crystal & symmetry & case & theory & remark & energy difference ΔE with respect to the I41md ordered configuration [meV atom⁻¹] \\
\hline
IrAlO4 & Pmmm & Pmmm order with 0% unlike pairs & HSEsol & doubtful: it includes the strain energy of another functional's geometry & 124.3 \\
AlPtO4 & P-421m, No. 113 & - & OFR2 & doubtful: it includes the strain energy of another functional's geometry & 4.515 \\
SnZrO4 & P-421m, No. 113 & - & PBEsol & - & 0.008 \\